{"compound": "SrSnO3", "space_group": "Imma", "system": "Y substituting for Sr, 1 in 6", "method": "DFT-PBEsol", "substitution energy [eV]": -0.61}
{"compound": "TiMo3S2Te6", "space_group": "P3m1", "system": "Se substituting for Te (site 1 of 6), 1 in 24", "method": "DFT-HSE06", "remark": "doubtful: it includes the strain energy of another functional's geometry", "substitution energy [eV]": -1.00}
{"compound": "beta-BiTaO4", "system": "Ge_Bi (site 2 of 2), substituted fraction x = 1/4", "method": "DFT (LDA)", "remark": "doubtful: it includes the strain energy of another functional's geometry", "substitution energy [eV]": 1.72}
{"compound": "In7As2Sb5", "space_group": "P1, #1", "system": "Sn_In (site 1 of 7), substituted fraction x = 1/14", "method": "PET-OMat-S (machine-learned potential)", "substitution energy [eV]": 0.29}
{"compound": "V5Mo3", "space_group": "P4/mmm, #123", "system": "W_Mo (site 2 of 2), substituted fraction x = 1/12", "method": "MACE-MPA-0 (machine-learned potential)", "substitution energy [eV]": 0.12}
{"compound": "MgHfN2", "space_group": "I41/amd, #141", "system": "Au_Mg, substituted fraction x = 1/8", "method": "DFT-PBEsol", "substitution energy [eV]": 5.22}
{"compound": "Nb3Te4", "space_group": "P63/m, #176", "system": "Cu_Nb, substituted fraction x = 1/12", "method": "DFT-PBEsol", "substitution energy [eV]": 1.40}
{"compound": "ordered Ga0.4Al0.6N", "space_group": "Imm2, #44", "system": "Cd_Ga, substituted fraction x = 1/10", "method": "DFT-PBEsol", "substitution energy [eV]": 3.96}
{"compound": "Sn2Si5", "space_group": "P1, #1", "system": "B_Si (site 10 of 10), substituted fraction x = 1/20", "method": "r2SCAN+SOC", "remark": "doubtful: it includes the strain energy of another functional's geometry", "substitution energy [eV]": 0.63}
{"compound": "Sr5Ga2Al3Sn", "space_group": "P-6m2", "system": "Pb substituting for Ga, 1 in 6", "method": "DFT-HSE06", "remark": "doubtful: it includes the strain energy of another functional's geometry", "substitution energy [eV]": -0.05}
{"compound": "ordered In0.75Ga0.25S", "space_group": "Pm, #6", "system": "Se_S (site 4 of 4), substituted fraction x = 1/16", "method": "DFT-HSE06", "substitution energy [eV]": 0.15}
{"compound": "C54 TiSi2", "system": "vanadium substitutional on titanium, substituted fraction x = 1/12", "method": "DFT-HSE06", "substitution energy [eV]": 0.21}